| Compound | System | Theory | Remark | Mean differential reaction energy over the range from zero to this coverage [eV] |
|---|---|---|---|---|
| mixed H/I-terminated Si(111), made from the one-H-per-top-Si-atom surface by replacing 0.9 H per nm² with I | reaction H(surface) + HI(g) → I(surface) + H2(g), 1.15 nm² supercell | HSE06//r²SCAN+rVV10 | r2SCAN+rVV10 missed its lab check on metals | -0.75 |
| restructured clean m-HfO₂(001) after substituting 2 F for each of 0.9 O atoms per nm² | reaction O(surface) + F2(g) → 2 F(surface) + 1/2 O2(g), 1.05 nm² supercell | HSE06//r²SCAN+rVV10 | not checked against measurements; a rebuilt layer, which a real surface needn't reach | -5.97 |
| initially bare Al(110), after adsorbing 13.3 I per nm² | reaction I(g) → I(surface), 0.90 nm² cell | RPBE//r²SCAN+rVV10 | r2SCAN+rVV10 missed its lab check; a rebuilt layer, which a real surface needn't reach | -1.67 |